DFT results

When the reaction SiH3Cl* → SiH3* + Cl* on Si-terminated tetragonal MoSi2(112) precovered with 3.6 (Cp) per nm² (periodic surface cell of 1.65 square nanometres) is calculated with rev-vdW-DF2 (remark: the barrier may be too high, as the path starts above the reactants' lowest state; the layer rearranges into a higher form than its reference, and a lower one may exist; the search may have missed a lower arrangement of the layer), the length of the breaking Si-Cl bond in the transition state is 2.34 Å, the absolute value of the transition-state imaginary frequency, frozen slab is 182 cm⁻¹, the net adsorbate charge at the transition state from Bader analysis is -0.23 e and the zero-point energy correction to the forward activation energy is -0.04 eV.

When the Ni<sub>Sn</sub> defect in rutile tin dioxide (P4<sub>2</sub>/mnm) (charge +1, spin 1/2, about C2v symmetry, nucleus: Sn with 6 O at 2.02 to 2.30 Å, 2.3 Å from the atom with the most spin, mean of 2 alike) is calculated with HSE06 hybrid DFT (remark: the isotropic part lacks core polarization), the smallest-magnitude principal value of the ¹¹⁹Sn hyperfine tensor is 65.0 MHz, the intermediate-magnitude principal value of the ¹¹⁹Sn hyperfine tensor is 68.9 MHz and the largest-magnitude principal value of the ¹¹⁹Sn hyperfine tensor is 81.7 MHz.

When HI* → H* + I* on CH<sub>2</sub>CHCH<sub>2</sub>-precovered Rh(111) (3.0 CH<sub>2</sub>CHCH<sub>2</sub>/nm²) (periodic surface cell of 1.01 square nanometres) is calculated with harmonic transition-state theory on rev-vdW-DF2 (remark: this method missed its lab check on clean surfaces' barriers; an adsorbed state may be short-lived; the saddle is mainly another motion than the bond's breaking), the decadic logarithm of the forward rate coefficient in s⁻¹ at 200 °C is 11.0, the decadic logarithm of the forward rate coefficient in s⁻¹ at 300 °C is 11.2 and the decadic logarithm of the forward rate coefficient in s⁻¹ at 400 °C is 11.3.

When the reaction Ru(Me-amd)2(CO)2* → Ru(Me-amd)(CO)2* + Me-amd* on Al/Ru-terminated RuAl(110) (Me-amd: N,N'-dimethylacetamidinate) is calculated with optB88-vdW//rev-vdW-DF2 (remark: this method puts whole depositions too far uphill), the reaction energy at infinite separation of the adsorbed species is -0.67 eV.

We ran r2SCAN meta-GGA on an O atom (bonded to 2 Ga and 1 Zn; 3.17 Å from the defect) at an O vacancy holding one H (charge +1; as H on metal; the missing O was bonded to 1 In, 2 Ga and 1 Zn; nearest metals Ga at 2.0 Å, Zn at 2.1 Å, In at 2.3 Å, Ga at 2.4 Å and Ga at 3.4 Å) in amorphous In-Ga-Zn oxide (In:Ga:Zn = 2:3:1) (remark: not checked against measurements; a learned potential made the glass; includes a lasting rearrangement of the glass; without the cell's charged background, about 0.2 eV higher per unit of positive charge; with the core hole its sign may differ) and found that its initial-state chemical shift of the O 1s binding energy from its mean in the defect-free film is -0.12 eV and its defect-induced initial-state shift in the O 1s binding energy of the same atom is -0.03 eV.

When the Se<sub>O</sub> defect in m-zirconia (4-fold Zr-coordinated O site, mean distance 2.21 Å, total magnetic moment 1 μB for q = +5 and 0 μB for q = +4) is calculated with HSE06 + one-dimensional multiphonon theory (remark: it has rearranged away from the named sites; one charge is never the lowest (negative U); an unsure charge correction; the host also self-traps holes; the repulsion is overstated; such values missed their lab check badly, and real capture can be far faster), the direct nonradiative multiphonon hole capture cross section at room temperature, initial charge state +4 is 2.3e-24 cm², the direct nonradiative multiphonon hole capture cross section at T = 450 K, initial charge state +4 is 5.7e-23 cm² and the hole capture coefficient C<sub>p</sub> at room temperature by direct multiphonon capture, initial charge state +4 is 1.5e-17 cm³/s.

We ran RPBE//rev-vdW-DF2 on the decomposition of surface-bound BH<sub>3</sub> to surface-bound BH<sub>2</sub> and H on Mo(321) with 10.8 coadsorbed F atoms per nm² (periodic surface cell of 1.11 square nanometres) (remark: the layer rearranges into a higher form than its reference, and a lower one may exist) and found that its barrier height from the adsorbed reactant to the transition state is 0.25 eV.

When heavily Se-doped In<sub>2</sub>O<sub>3</sub> (Ia-3) with 3.12% substitution on the In sublattice (9.5×10²⁰ cm⁻³) (neutral dopants periodically arranged on sites of symmetry 1 with 6-fold oxygen coordination, undoped lattice constants from r2SCAN, SOC omitted) is calculated with r2SCAN meta-GGA (remark: not checked against measurements; another form is close in energy, and other methods may prefer it), the theoretical mean position of the lowest impurity band within the gap above E<sub>VBM</sub> is 0.07 eV, the theoretical bottom of the lowest impurity band in the gap, above the valence band edge is 0.05 eV, the theoretical upper band edge of the lowest dopant band within the bandgap, referenced to the VBM is 0.090 eV, the lowest gap impurity band occupation is 100 %, the share on Se of the lowest impurity band in the gap is 0.0 % and the fraction on the neighbours of Se of the lowest impurity band in the gap is 21 %.

When Nb on Si's site in 4H-SiC (P63mc) (4H polytype, quasi-cubic (k) Si site, charge -1, 2 unpaired electrons, no free-carrier scattering, 1e20 defects/cm³) is calculated with PBEsol (partly with r2SCAN force constants) + T-matrix and Boltzmann transport (remark: the same calculation in r2SCAN missed its lab check on dopants that give free carriers; the defect's scattering is probably a little low; leaves out scattering by the defect's spin or reorientation; rough, as its electronic state depends on the k-points; sensitive to a small gap between the defect's levels), the average rate of phonon scattering by defects at 2 THz from bond-stiffness changes alone is 0.30 ns⁻¹, the average rate of phonon scattering by defects at 3 THz from bond-stiffness changes alone is 1.6 ns⁻¹, the average rate of phonon scattering by defects at 4 THz from bond-stiffness changes alone is 6.4 ns⁻¹, the average rate of phonon scattering by defects at 6 THz from bond-stiffness changes alone is 130 ns⁻¹, the average rate of phonon scattering by defects at 8 THz from bond-stiffness changes alone is 120 ns⁻¹ and the average rate of phonon scattering by defects at 12 THz from bond-stiffness changes alone is 79 ns⁻¹.

We ran RPBE on r2SCAN+rVV10 geometries on a short-circuited Rh(111)/Hf<sub>0.5</sub>Zr<sub>0.5</sub>O<sub>2</sub>(111)/Rh(111) capacitor with the film in the ferroelectric Pca2_1 phase (6 cation planes thick, ordered alloy, fcc Rh strained to fit the film, abrupt single-domain model, polarization counted from cubic fluorite, with 1/2 H added for each outermost cation at its top interface, polarized toward the top interface) (remark: not checked against measurements) and found that its out-of-plane electric field E<sub>film</sub> (negative if opposed to the polarization P) is 0.6 MV/cm.

We ran HSE06 ΔSCF on r2SCAN+rVV10 geometries on a surface Al atom (bonded to 4 O and F; 6.3 Å below the adsorbate-free surface's top heavy atom) beside intact adsorbed MgCp2 on F/a-Al<sub>2</sub>O<sub>3</sub> at 7.2 F atoms nm⁻² (0.90 nm⁻² coverage) (remark: its lab check passed, but had no case like this; one small patch, and a learned potential made the glass; the surface is metastable, as it has a lower form; partly dissociated, with a bond stretched by over 18%; its calibration, in a metal, may not carry over; a bond of the surface opens) and found that its Al 2p3/2 core-level binding energy (CLBE, from the surface's pre-adsorption vacuum level, aligned to one measured peak) is 80.73 eV.

We ran r2SCAN+rVV10//rev-vdW-DF2 on the reaction SiH3N(CH3)2* → N(CH3)2* + SiH3* on Si-terminated MnP-type RhSi(011) (axes b < a < c) precovered with 7.6 Cl per nm² (periodic surface cell of 1.58 square nanometres) (remark: the same calculation in rev-vdW-DF2 missed its lab check on clean surfaces' barriers; any barrier to entering the layer is left out) and found that its transition-state energy referenced to the vapor-phase reactant is -0.61 eV.